First-principles data

Compound; Symmetry; Theory; Calculated band gap [eV]
YbSbO4; Pnc2; HSE06; 4.18
Li2ThN2; P-3m1; HSE06; 3.28
BeI2; I-42d; HSE06; 4.67
Pb3WO6; P21/c; HSE06; 2.62